Calculated properties

[r2SCAN] YCl3 (space group P63/m), -0.8% uniaxial strain along [0001]: average electron effective mass = 1.28 m0
[r2SCAN] cubic BaSrHfPbO6 (space group F-43m), in the unit cell of BaSrHfTiO6: average electron effective mass = 0.41 m0
[PBEsol] rhombohedral Cd5Zn2SSe6 (space group R3m), (10-10)-plane biaxial strain: +1.5%: average electron effective mass = 0.06 m0
[optB88-vdW] trigonal WMoS3Se (space group P3m1): average electron effective mass = 0.63 m0